First-principles data

Ir(111)-(2×2)-O (θ = 1/4, fcc sites), surface Ir atom (bonded to 9 Ir, and to C of the adsorbate; 1.1 Å below the adsorbate-free surface's top heavy atom) beside the adsorbed product of the step RuCp2 → C10H9Ru* + H* (RuCp2 dissociates at a C-H bond of a ring), 0.98 nm⁻² coverage | r2SCAN+rVV10 (remark: the product may have lower forms) | shortest bond length Ir-Ir 2.69 Å | longest bond length Ir-Ir 2.82 Å | bond length Ir-C (to the adsorbate) 2.02 Å